the study of a defect (r2SCAN, against HSE06's band edges) gives a vacant oxygen site in Li3O3Sc in #148 an oxygen vacancy formation energy (oxygen-poor limit, EF at midgap) of 0.50 eV.